According to r2SCAN+rVV10, ZB BeO containing 8.33% magnesium (cation basis) (σ = 0, single SQS configuration, Be₄₄Mg₄O₄₈) has an effective coordination of Be atoms of 4.0, an average bond length of Be of 1.652 Å, an effective coordination of Mg atoms of 4.0, an average bond length of Mg of 1.878 Å, an effective coordination of O atoms of 3.8 and an average bond length of O of 1.659 Å.